Computed values

aqueous species Fe(CH₃O₃S)(H₂O)₅²⁺, octahedral, sextet, ligand bound by 1 sulfuryl O; ligand, in any protonation state: methanesulfonate | B3LYP-D4/C-PCM with 12 explicit outer waters | mean bond length from Fe to the ligand's sulfuryl O: 1.974 Å | mean bond length ⟨Fe–Ow⟩: 2.044 Å | number of hydrogen bonds donated to outer-sphere water molecules: 10 | number of HOH···solute hydrogen bonds from the outer waters: 2